RPBE//PBE0-D3(BJ) gives the gas-phase reaction AlH3 → AlH + H2 (remark: the same calculation in ωB97M-V missed its lab check) a ΔrH(298 K) of 108.6 kJ/mol. r2SCAN-D4//ωB97X-D3(BJ) gives the protonolysis reaction RhCl(PF3)2(g) + HI(g) → RhI(PF3)2(g) + HCl(g) (remark: the same calculation in ωB97M-V missed its lab check on transition metals' reaction enthalpies) a ΔrH(298 K) of -30.4 kJ/mol. PBE0-D3(BJ)//ωB97X-D3(BJ) predicts that the gas-phase ligand exchange TaCl5 + SiH(CH3)3 → TaHCl4 + SiCl(CH3)3 (remark: not checked against measurements) has a ΔrH(298 K) of 6.3 kJ/mol. PBE0-D3(BJ)//ωB97X-D3(BJ) predicts that the gas-phase reaction in which the acetylacetonate complex Ir(acac)(CO)2 oxidatively adds CH3OH to afford IrH(CH3O)(acac)(CO)2 (acac: acetylacetonate) (remark: the same calculation in ωB97M-V missed its lab check on transition metals' reaction enthalpies) has a ΔrH(298 K) of 40.8 kJ/mol. CCSD(T)//ωB97X-D3(BJ) gives the gas-phase reaction SiCl(CH3)3 + Si(OH)(NH2)3 → Si(CH3)3(OSi(NH2)3) + HCl (second reactant: a molecular model of a silanol on nitride; surface modeled: silicon nitride) (remark: not checked against measurements) a ΔrH(298 K) of -17.1 kJ/mol. ωB97M(2)//PBE0-D3(BJ) gives the gas-phase reaction MoO2Cl2 + H2 → MoO2HCl + HCl (remark: not checked against measurements) a ΔH_rxn at 298 K of 122.6 kJ/mol. CCSD(T)//PBE0-D3(BJ) predicts that the gas-phase reaction WO2Br → WOBr + O (remark: not checked against measurements) has a ΔrH(298 K) of 683.3 kJ/mol. ωB97M(2)//PBE0-D3(BJ) predicts that the gas-phase reaction Al(C2H5)2(dmap) → Al(C2H5)2 + dmap (dmap: 1-dimethylamino-2-propoxide) (remark: not checked against measurements) has a ΔrH(298 K) of 584.4 kJ/mol. ωB97M-V//PBE0-D3(BJ) gives the gas-phase reaction Ti(OiPr)4 → TiH(OiPr)3 + Me2CO (remark: not checked against measurements) a ΔH_rxn at 298 K of 193.9 kJ/mol, a reaction Gibbs energy, ΔrG, at T = 298 K and p = 1 bar of 133 kJ/mol, a reaction Gibbs energy, ΔrG, at T = 500 K and p = 1 bar of 90 kJ/mol and a reaction Gibbs energy, ΔrG, at T = 700 K and p = 1 bar of 48 kJ/mol. CCSD(T)//ωB97X-D3(BJ) gives the protonolysis reaction GeCl4(g) + CH3OH(g) → GeCl3OCH3(g) + HCl(g) a ΔrH(298 K) of 10.0 kJ/mol. PBE0-D3(BJ) gives the gas-phase reaction ZnH(NiPr2) → ZnH2 + iPrN=CMe2 (remark: not checked against measurements) a ΔH_rxn at 298 K of 100.7 kJ/mol and a reaction entropy at a temperature of 298 K and a pressure of 1 bar of 156 J/(mol K). ωB97M(2)//PBE0-D3(BJ) gives the gas-phase reaction HfCl3(NHEt) → HfCl3(NH2) + C2H4 (remark: not checked against measurements) a ΔH_rxn at 298 K of 76.9 kJ/mol.